Calculated properties

Formula; Case; Method; Remark; Result
reaction Zn(hfac)* → Zn* + hfac* on Ru(0001); hfac: hexafluoroacetylacetonate; RPBE//rev-vdW-DF2; this method puts whole depositions too far uphill; ΔE_rxn (species adsorbed separately) -0.15 eV
Al(CH3)Br(ads) → AlBr(ads) + CH3(ads) on Al3Ta(110) with Al termination; -; r2SCAN+rVV10//rev-vdW-DF2; "this method puts whole depositions too far uphill; the surface itself rearranges"; ΔE_rxn (species adsorbed separately) 0.84 eV
reaction Mo(N(CH3)2)4* + O* → Mo(CH3NCH2)(N(CH3)2)3* + OH* on Mo(321); -; optB88-vdW//rev-vdW-DF2; this method puts whole depositions too far uphill; ΔE_rxn (species adsorbed separately) -0.03 eV
amorphous Si2N2O slab bearing NH2 (1.7 nm⁻²), OH (3.4 nm⁻²) and NH (3.4 nm⁻²); reaction N-H* + MoOCl4 → N-MoOCl3* + HCl, slab cell with a surface area of 1.18 nm²; optB88-vdW//r2SCAN+rVV10; "not checked against measurements; its edge-sharing tetrahedra may be unusually reactive; one patch of a glass that a learned potential made; other bonds change too; the slab has a lower form"; "ΔEr for forming the adsorbed products from the non-interacting reactants -0.51 eV; ΔE, separated reactants → separated products -0.19 eV; energy of desorption of the volatile product 0.32 eV"
a-TiO2 (4.1 OH/nm²); "reaction Ru(tmm)(CO)3 → Ru(tmm)(CO)2* + CO (Ru(tmm)(CO)3 = tricarbonyl(trimethylenemethane)ruthenium) at a full inhibitor layer of pyridine (bound by pyridine + H* → C5H6N*; 1.4 per nm²), slab cell with a surface area of 1.46 nm²"; optB88-vdW//r2SCAN+rVV10; "not checked against measurements; one patch of a glass that a learned potential made; the reference layer relaxed to a lower form"; ΔEr for forming the adsorbed products from the non-interacting reactants 0.23 eV
PF_ads → F_ads + P_ads on the (111) surface of iridium; -; rev-vdW-DF2; not checked against measurements; ΔE_rxn (species adsorbed separately) 0.58 eV
clean TiN(100); "reaction [C2H6N]* + Ru(EtCp)2 → EtCp* + [C2H6N]Ru(EtCp) (Ru(EtCp)2 = bis(ethylcyclopentadienyl)ruthenium) at a full inhibitor layer of bis(dimethylamino)dimethylsilane (bound by SiMe2(NMe2)2 → SiC4H12N* + C2H6N*; 1.1 per nm²), less one molecule per cell,, slab cell with a surface area of 1.78 nm²"; r2SCAN+rVV10; "not checked against measurements; the separated products may be too high"; ΔE, separated reactants → separated products 2.44 eV
amorphous HfO2 with 6.7 OH per nm²; "reaction Hf(NMe2)4 → HfC8H24N4(H)* (in which the surface's O-H bond parts, with what it took from the surface in brackets; Hf(NMe2)4 = tetrakis(dimethylamido)hafnium) at a full inhibitor layer of iodoethane (bound by EtI → C2H5* + I*; 1.7 per nm²), less one molecule per cell,, 1.19 nm² cell"; HSE06-D3(BJ)//r2SCAN+rVV10; "not checked against measurements; one patch of a glass that a learned potential made"; ΔEr for forming the adsorbed products from the non-interacting reactants -2.34 eV
methylated amorphous SiO2 (a model of SiOCH), with 2.8 Si-CH3 and 1.4 OH per nm²; reaction O-H* + SiH(NMe2)3 → O-SiH(NMe2)2* + HNMe2 (SiH(NMe2)3 = tris(dimethylamino)silane), 1.45 nm² cell; ωB97M-V//r2SCAN+rVV10; "not checked against measurements; one patch of a glass that a learned potential made; the slab may have a lower form"; ΔE, separated reactants → separated products -1.06 eV
(100) face of β-ZrF4; "ligand transfer F* + AlCl(CH3)2 → CH3* + AlFCl(CH3), which hands CH3 to a top Zr atom (originally bonded to 6 F; already with 2 CH3 in place of as many F), A = 1.54 nm² per surface cell"; r2SCAN+rVV10; "not checked against measurements; the ligand ends on another atom"; "E_rxn, isolated reactants to isolated products 1.27 eV; E_des(product) 0.83 eV"
the reaction MoCl* → Mo* + Cl* on Mo/Si-terminated tetragonal MoSi2(110); -; RPBE//rev-vdW-DF2; this method puts whole depositions too far uphill; ΔE_rxn (species adsorbed separately) 0.89 eV
reaction Ti(CH3CH(CH3)O)* → Ti* + CH3CH(CH3)O* on Al-terminated γ-TiAl(110); -; rev-vdW-DF2; this method puts whole depositions too far uphill; ΔE_rxn (species adsorbed separately) 0.64 eV
otherwise uncovered germanium (001) surface with 2×1 periodicity; reaction I* + H* → HI(g) (recombinative desorption) at facing atoms of two dimer rows (Ge-I and Ge-H), lateral cell area of 2.56 nm²; rev-vdW-DF2//r2SCAN+rVV10; not checked against measurements; reaction energy to the separated products 1.65 eV
SiI3CH3* → SiI2CH3* + I* on Cu(111); -; r2SCAN+rVV10//rev-vdW-DF2; not checked against measurements; ΔE_rxn (species adsorbed separately) -0.72 eV
cyclo[CCHCHCHCH]* ⟶ cyclo[CCCHCHCH]* + H* on Al3Ti(110) with Al termination; -; RPBE//rev-vdW-DF2; not checked against measurements; ΔE_rxn (species adsorbed separately) 0.19 eV
H-terminated Si(001)-(2×1) with one subsurface P atom directly below the reaction site; "reaction BH3(g) + H* → BH2* + H2(g) (exchange with a surface group; the two bonds swap partners) at a surface Si atom, lateral cell area of 2.36 nm²"; rev-vdW-DF2//r2SCAN+rVV10; "not checked against measurements; a state may be no true minimum"; "ΔE_rxn from the separated reactants to the adsorbed products, prior to desorption -0.35 eV; energy required to desorb the gaseous product 0.02 eV"